compound  system  method  shortest Cu–As distance around Cu (×4) [angstrom]  Cu–As bond-stretching stiffness for each of the 4 As atoms closest to Cu [eV/Å²]
zinc-blende gallium(III) arsenide  Cu on the Ga site, charge -2  PBEsol  2.34  4.9